DFT results

Crystal & System & Method & Remark & Electronic energy of reaction [eV] & Gibbs reaction energy at 200 °C, all gases at 1 bar each [eV] & Gibbs reaction energy at 300 °C, all gases at 1 bar each [eV] & Gibbs reaction energy at 400 °C, all gases at 1 bar each [eV] \\
\hline
reaction NiCp(NO)(g) + Al(CH3)3(g) → NiAl(s) + CpH(g) + CO(g) + 1/2 N2(g) + 2 CH4(g) & - & rev-vdW-DF2 & this method missed its lab check, putting depositions too far uphill & -2.92 & -4.36 & -4.64 & -4.92 \\
reaction Cu(acac)2(g) + H2(g) → Cu(s) + Hacac(g) + CH3CCH(g) + CH2CO(g) + H2O(g) & Hacac: acetylacetone (enol), acac: acetylacetonate & r2SCAN+rVV10//rev-vdW-DF2 & this method missed its lab check, putting depositions too far uphill & 2.54 & 0.71 & 0.34 & -0.01 \\